First-principles data

compound & symmetry & method & theoretical part of the gap that surface states fill [eV] & theoretical reach of filled surface states into the gap [eV] & theoretical reach of empty surface states into the gap [eV] \\
\hline
tetragonal Y$_2$PoO$_2$ & I4/mmm & a search for surface states (r²SCAN) & 0.07 & 0.00 & 0.07 \\